{"compound": "RbTaO3", "space_group": "Cmmm", "method": "B3LYP", "computed smallest direct gap [eV]": 4.556}
{"compound": "ordered Ba0.25Ca0.75O", "space_group": "P4/mmm", "method": "DFT-HSE06", "computed smallest direct gap [eV]": 3.401}